DFT results

[SOGGA11] Co4Pt5 (I4/mmm, tetragonal): net spin moment = 1.0 μ_B/atom
[HSE06] MoPdS4 (P21/c, monoclinic) (remark: without LO-TO splitting): maximum zone-center phonon frequency (no LO-TO splitting) = 418 1/cm
[MACE-MPA-0 (machine-learned potential)] ZrMo2CrN4 (P3m1): volume = 10 Å³ per atom
[DD-PBE0] BeCaO2 (I-42d, tetragonal), +1.5% biaxial (001) strain at constant perpendicular cell length: calculated electronic band gap = 7.3 eV
[BEEF-vdW] RuZrNbN2 (R3m, rhombohedral): density of states N(E) averaged over approximately E_F ± 0.2 eV = 0.566 states/eV per atom
[PET-OMat-S (machine-learned potential)] Ba2TiBiSe6 (R-3): volume = 30 Å³ per atom
[HISS] MnFe5CoGe (P2/m, monoclinic), +3% isotropic strain within the (100) plane (remark: doubtful: the cells may be in different spin or electronic states, so their differences needn't come from the stated change): net spin moment = 2.5 μ_B/atom
[PBEsol] ditantalum silicide (I4/mcm, tetragonal), +2.4% uniaxial deformation along [110], cell otherwise fixed: density of states N(E) averaged over approximately E_F ± 0.2 eV = 0.561 states/eV per atom, strain energy E_s = 10.57 meV/atom, uniaxial stress σ (positive in tension) = 8.739 GPa
[MACE-MPA-0 (machine-learned potential)] metallic silver (Fm-3m, cubic), +0.75% isotropic strain within the (111) plane: strain energy E_s = 0.889 meV/atom, mean biaxial stress (tension positive) = 1.030 GPa
[N12-SX] Cu2GeSe3 (Cmc21), -1.5% biaxial strain in the (010) plane: calculated electronic band gap = 1.0 eV; vs measured: unstrained Cu2GeSe3 (Imm2): band gap = 0.78 eV (direct)
[r2SCAN] ordered Ba0.5Ca0.5Cu4P2 (C2/m, monoclinic), +1.5% isotropic strain within the (100) plane: volume = 17 Å³ per atom
[MACE-MPA-0 (machine-learned potential)] Ti3PdPt2Si3 (P3m1, trigonal): heat of formation = -0.4 eV/atom
[MACE-MPA-0 (machine-learned potential)] Ti3VAl2N2 (P-3m1, trigonal), P-3m1 site ordering, fraction of unlike pairs = 0%: volume = 13 Å³ per atom
[AM05] LaAgSbF (P4/nmm, tetragonal), -3% uniaxial deformation along [001], cell otherwise fixed: density of states N(E) averaged over approximately E_F ± 0.2 eV = 0.034 states/eV per atom
[PET-MAD-S 1.6 (machine-learned potential)] Be2ZnCd2SSe4 (Cc), P1 order with 58% unlike pairs: speed of sound (shear waves, polycrystal) = 2.437 km/s, elastic Debye temperature θ_D = 289.6 K
[PET-OMAD-S (machine-learned potential)] ordered SnS0.25Se0.25Te0.5 (Cmmm, orthorhombic): K_0 = 49 GPa